Simulation summary

Compound; Space group; Case; Method; Strain perpendicular to the (110) plane [%]
α-tungsten monoboride; No. 141; -0.5% biaxial strain in the (110) plane; r²SCAN; 0.292